{"formula": "CdHg3Se4", "sg": "P-43m", "xc": "OFR2", "enthalpy of mixing ΔH_mix from the F-43m end members CdSe and HgSe [meV/atom]": 3.653}
{"formula": "cubic Cd₃HgSe₄", "sg": "#215", "xc": "LDA", "remark": "doubtful: it includes the strain energy of another functional's geometry", "enthalpy of mixing ΔH_mix from the F-43m end members CdSe and HgSe [meV/atom]": 3.313}
{"formula": "tetragonal CdHgSe₂", "sg": "#115", "xc": "B1WC", "remark": "doubtful: it includes the strain energy of another functional's geometry", "enthalpy of mixing ΔH_mix from the F-43m end members CdSe and HgSe [meV/atom]": 15.84}